Calculated properties

| Formula | Space group | System | Method | Remark | Result |
|---|---|---|---|---|---|
| aqueous Si-N scission of Si(OH)F<sub>2</sub>-NHSiH<sub>3</sub> (SiN cluster model) by 2 HF | - | 3 more waters included explicitly, 1 mol dm⁻³ etchant with its components already associated, proceeds associatively | ωB97M-V/C-PCM//B3LYP-D4 | this method missed its lab check; no saddle was found, so a constrained structure stands in for it | free energy at 25 °C of the third activated complex (cleavage of the Si-N bond) with the separated reactants taken as zero -0.1 kJ/mol |
| single-electron reduction [WF<sub>5</sub>(H<sub>2</sub>O)] → [WF<sub>5</sub>(H<sub>2</sub>O)]⁻ in aqueous solution | - | - | ωB97M-V/SMD//B3LYP-D4 with no outer waters and a literature proton hydration energy | this method missed its lab check; the method's mean absolute error on like measurements is 0.49 V | standard redox potential (vs. SHE) 0.05 V |
| aqueous Sc(OH)F(H<sub>2</sub>O)-NHSc(OH)<sub>2</sub>(H<sub>2</sub>O) + OH⁻ reaction (Sc–N cleavage, ScN cluster model) | - | explicit solvation by 3 extra waters, 1 molar etchant, hydrolytic mechanism | ωB97M-V/C-PCM//B3LYP-D4 | this method missed its lab check; includes the metal's uptake of water; the metal may hold too few waters; forms with a further bridge, which can be much lower, were left out | G<sub>rel</sub> of the reactant complex (RC) at 25 °C, with the infinitely separated reactants set to zero -125.9 kJ/mol; relative free energy of the transition state with respect to the separated reactants, Sc-N scission and H transfer at 25 °C -80.4 kJ/mol; ΔG of the product complex vs. separated reactants (25 °C) -181.7 kJ/mol |
| tetragonal ordered AlSb<sub>0.5</sub>As<sub>0.5</sub> | P-4m2, No. 115 | B replacing Sb, ordered structure, atoms exchanged with the bulk elements | rev-vdW-DF2 with HSE06 band edges | not checked against measurements | energy of defect formation with the Fermi level at the gap centre 1.96 eV; stable charge state q at midgap E<sub>F</sub> -2 e |
| GaN (P63mc) with Zr on 2.78% of the Ga sites (1.2×10²¹ cm⁻³) | - | periodic array of neutral dopants, at the undoped r2SCAN lattice, no spin-orbit coupling | LAK on r²SCAN geometries | not checked against measurements | ⟨E⟩ − E<sub>VBM</sub> of the lowest Zr d conduction-band level 4.30 eV; bottom of the lowest-lying zirconium d band within the conduction band, with respect to the VBM 4.20 eV; top of the lowest resonant Zr d band in the CB, measured from the VBM 4.40 eV; filling of the lowest Zr d level in the conduction band 0.0 %; PDOS weight on Zr of the lowest Zr-d conduction-band level 70 % |
| cubic platinum dialuminide (PtAl<sub>2</sub>) | Fm-3m, No. 225 | Y dissolved, rich limits from the elemental reference phases or the onset of spontaneous vacancy formation, neglecting secondary compound phases | RPBE on r²SCAN geometries | the same calculation in r2SCAN missed its lab check; may not be converged with the cell's size; this route is in doubt | Pt-rich equilibrium activation enthalpy of diffusion via V_Al, with its most stable site as the zero of energy 1.15 eV; Al-rich equilibrium activation enthalpy of diffusion via V_Al, with its most stable site as the zero of energy 2.47 eV |
| rutile titanium(IV) oxide | P4<sub>2</sub>/mnm, No. 136 | Tc replacing Ti, charge +2, spin 1/2, about C2 symmetry, nucleus: O with 1 Tc at 1.89 Å and 2 Ti at 2.04 to 2.07 Å, 1.89 Å from the atom with the most spin, mean of 4 alike | DD-PBE0 on HSE06 geometries | - | isotropic hyperfine parameter a for ¹⁷O 0.34 MHz; ¹⁷O anisotropic hfi parameter (A∥ − a)/2 -10.9 MHz; nuclear quadrupole coupling constant of ¹⁷O -2.37 MHz; integrated spin magnetization in the atom's Voronoi volume 0.051 electrons |
| amorphous 1:4:1 indium-gallium-zinc oxide | - | O atom (neighbours Ga at 1.83 Å (which has 4 O), Ga at 1.87 Å (5 O), Ga at 1.97 Å (6 O)), pristine, quenched model 2, 1 eV broadening, energies calibrated against the measured ZnO peak | r²SCAN with a full core hole | not checked against measurements; a learned potential made the glass | O K-edge XAS peak cross-section (1st of 4 peaks) 1.26 Mb; σ<sub>peak</sub> (O K-edge, 2nd of 4 peaks) 0.71 Mb; σ<sub>abs</sub> at the 3rd of 4 O K-edge peaks 0.82 Mb; O K-edge absorption cross section at the 4th of 4 peaks 0.40 Mb |
| La/P co-substituted Hf<sub>0.5</sub>Zr<sub>0.5</sub>O<sub>2</sub> (monoclinic, P21/c) with cation fractions of 9.38% and 9.38%, respectively | - | zero stress, one Hf<sub>13</sub>Zr<sub>13</sub>La<sub>3</sub>P<sub>3</sub>O<sub>64</sub> special quasirandom structure (SQS) | r²SCAN+rVV10 | - | average QTAIM atomic charge of La 2.13 e; average QTAIM atomic charge of Hf 2.72 e; average QTAIM atomic charge of Zr 2.68 e; average QTAIM atomic charge of P 3.85 e; average QTAIM atomic charge of O -1.38 e |
| cyclo[CCCHCHCH](a) → CHCHCCCH(a) step on a CoSi<sub>2</sub>(110) slab with mixed Co–Si termination | - | - | harmonic transition-state theory on RPBE//rev-vdW-DF2 | the surface itself rearranges; the barrier may be far too high, as the path may not begin at the reactant's lowest pose | log10 k<sub>f</sub>(200 °C) in s⁻¹ -6.7; log10 k<sub>f</sub>(300 °C) in s⁻¹ -3.2; log10 k<sub>f</sub>(400 °C) in s⁻¹ -0.6; log10(k_−1/s⁻¹), reverse step, T = 300 °C 1.3 |
| tetragonal Ta<sub>4</sub>N<sub>5</sub> | I4/m, No. 87 | Au interstitial defect | r2SCAN | - | Au Bader charge 0.23 e; atomic magnetic moment of gold 0 μB; trace of the relaxation volume tensor 12.1 Å3; nearest Au–N separation 2.09 Å |
| amorphous GaZnO_x (Ga/Zn = 1/1) | - | O atom (bonded to 2 Ga and 1 Zn; 3.38 Å from the defect) at an O vacancy (charge +2; the missing O was bonded to 1 Ga and 2 Zn; nearest metals Zn at 2.5 Å, Zn at 2.5 Å, Ga at 2.8 Å, Ga at 3.1 Å and Ga at 3.4 Å) | LAK on r²SCAN geometries | such values missed their lab check; a learned potential made the glass; includes a lasting rearrangement of the glass | nuclear quadrupole coupling constant C_Q of ¹⁷O 4.25 MHz |
| reaction 5 Mo(CO)6(g) + 3/2 Si2Cl6(g) + 9/2 H2(g) → Mo5Si3(s) + 30 CO(g) + 9 HCl(g) | - | - | CCSD(T) with measured sublimation enthalpies and rev-vdW-DF2's formation energy of the solid | - | reaction enthalpy at 298 K 15.86 eV |
| the aqueous cleavage of the Si-O bond of Si(OH)F2-OSiH3 (a cluster model of SiO2) by HF | - | no further explicit waters, etchant at 1 mol/L, associative path | LC-ωPBE-D3(BJ)/SMD//B3LYP-D4 | this method missed its lab check | Gibbs free energy barrier at 25 °C (largest rise from the reactants or any preceding minimum) 96.1 kJ/mol; log10 of the Eyring rate constant per bond (s⁻¹) at 25 °C and 1 M etchant -4.0 |
| gas-phase dissociative electron attachment e⁻ + SeCl(OtBu) → Se(OtBu) + Cl⁻ | - | - | CCSD(T)//ωB97X-D3(BJ) | not checked against measurements | thermochemical onset at 0 K -0.91 eV |
| cubic carbon (C) | Fd-3m, No. 227 | substitutional Ge dopant complexed with a substitutional O dopant, charge +1, spin 1/2, about Cs symmetry, nucleus: C with 4 C at 1.48 to 1.55 Å, 1.48 Å from the atom with the most spin, mean of 2 alike | HSE06 | - | isotropic ¹³C hyperfine coupling constant -26.9 MHz; ¹³C anisotropic hyperfine parameter b (A∥ = a + 2b) 1.44 MHz; integrated spin magnetization in the atom's Voronoi volume 0.000 electrons; site-projected net spin of s character (PAW sphere) -0.004 electrons; p-projected spin magnetization within the atom's PAW sphere -0.015 electrons |
| trigonal Al<sub>3</sub>Pd<sub>2</sub> | P-3m1, No. 164 | unsupported (11-20) film with a thickness of 0.42 nm, made, 2-layer slab | RPBE on rescaled r²SCAN geometries | this method missed its lab check on elements' work functions | WF 4.49 eV |
| amorphous InGaO_x (In/Ga = 3/1) | - | O atom (neighbours Ga at 1.87 Å (which has 4 O), Ga at 1.94 Å (3 O), In at 2.21 Å (6 O); 3.27 Å from the defect) at an O vacancy (charge 0; the missing O was bonded to 2 In and 2 Ga; nearest metals Ga at 1.5 Å, Ga at 1.7 Å, In at 2.5 Å, In at 2.7 Å and In at 3.6 Å), 1 eV broadening applied, energy calibrant: measured ZnO peak | LAK with a full core hole on r²SCAN geometries | not checked against measurements; a learned potential made the glass | O K-edge XAS peak cross-section (1st of 3 peaks) 1.15 Mb; σ<sub>peak</sub> (O K-edge, 2nd of 3 peaks) 0.60 Mb; σ<sub>abs</sub> at the 3rd of 3 O K-edge peaks 0.41 Mb |
| C-type yttrium sesquioxide | - | F replacing O complexed with N replacing O, charge +1, spin 1/2, about C1 symmetry, nucleus: Y with 5 O at 2.21 to 2.32 Å and 1 N at 2.48 Å, 2.48 Å from the atom with the most spin | DD-PBE0 on HSE06 geometries | - | integrated spin magnetization in the atom's Voronoi volume 0.035 electrons |
| O vacancy with added N near the amorphous ZrO<sub>2</sub>/amorphous SiO<sub>2</sub> interface | - | 1.2 Å from interface 1 on the amorphous ZrO<sub>2</sub> side | HSE06 | one site in one model; this method missed its lab check | isotropic HFCC (14N) of the atom with the largest spin population, charge state 0 19.0 MHz |
| 3C-carborundum | - | Fe replacing C, charge state +3, 3 unpaired electrons, off-site Fe resembling a vacancy-interstitial pair, free-carrier scattering neglected, defect concentration 1 × 10²⁰ cm⁻³ | PBEsol (partly with r²SCAN force constants) + T-matrix and Boltzmann transport | the same calculation in r2SCAN missed its lab check on dopants that give free carriers; the defect's scattering is probably a little low; leaves out scattering by the defect's spin or reorientation; from a small supercell, whose images affect the defect strongly | average defect scattering rate of 2 THz phonons from the force-constant difference alone 0.64 ns⁻¹; average defect scattering rate of 3 THz phonons from the force-constant difference alone 4.9 ns⁻¹; average defect scattering rate of 4 THz phonons from the force-constant difference alone 37 ns⁻¹; average defect scattering rate of 6 THz phonons from the force-constant difference alone 130 ns⁻¹; average defect scattering rate of 8 THz phonons from the force-constant difference alone 170 ns⁻¹; average defect scattering rate of 12 THz phonons from the force-constant difference alone 190 ns⁻¹ |
| reaction Mo(N(CH3)2)4* → Mo(CH3NCH2)(N(CH3)2)3* + H* on Si-terminated tetragonal MoSi2(112) precovered with 19.4 Mo per nm² | - | slab area 1.65 × 10⁻¹⁴ cm² per cell | r²SCAN+rVV10//rev-vdW-DF2 | the same calculation in rev-vdW-DF2 missed its lab check on clean surfaces' barriers | E<sub>TS</sub> − E<sub>IS</sub>, with the adsorbed reactant as initial state 0.27 eV; E<sub>TS</sub> relative to the gas-phase reactant -5.42 eV |
| F_ad on the Si-terminated tetragonal WSi<sub>2</sub>(112) slab already carrying Si adatoms at an areal density of 14.5 nm⁻² | - | slab area 1.24 × 10⁻¹⁴ cm² per cell | optB88-vdW//rev-vdW-DF2 | the same calculation in rev-vdW-DF2 missed its lab check on clean surfaces; the surface itself rearranges; the search may have missed a lower arrangement of the layer | E<sub>ad</sub> (negative = bound) -5.75 eV; change in E<sub>ads</sub> with respect to the pristine surface (positive = less strongly bound) -0.12 eV |
| ordered Hf<sub>0.5</sub>Zr<sub>0.5</sub>O<sub>2</sub> | Pc, No. 7 | Ta replacing Hf complexed with an O vacancy, polar orthorhombic phase, Hf and Zr in alternate (001) planes, charge 0, spin 1/2, on the O site with 2 Hf and 2 Zr at a mean 2.19 Å, about C1 symmetry, nucleus: Hf with 6 O at 2.02 to 2.23 Å, 3.52 Å from the atom with the most spin | PBEsol on HSE06 geometries | - | integrated spin magnetization in the atom's Voronoi volume 0.027 electrons |